First-principles data

According to HSE06, the (0 1 0) surface plane of NbVMo2B4 (niobium vanadium molybdenum boride) [No. 38] (7.9 Å thick film) (remark: doubtful: it includes the strain energy of another functional's geometry) has a surface energy per unit area of 4.32 J/m^2. At the r2SCAN+rVV10 level, the (010) surface of Y6SbTe3S2 [C2/m] (18.5 Å film) shows an E_vac − EF of 2.87 eV. According to SOGGA11, a neutral Co_Ir center in W2IrCo intermetallic [No. 123] (cell size N_atoms = 32) has a D(E) averaged from about 0.4 eV below to about 0.4 eV above EF of 0.644 states/eV per atom. At the PBEsol level, an Ir_Si center in 2H-silicon carbide [No. 186] (Ir doping level: 4.17%) shows a calculated maximum gap around the Fermi energy of 1.224 eV and a calculated HOMO-LUMO gap of 0.000 eV. In the lab, undoped SiC (2H, P63mc) shows a band gap of 3.2 eV.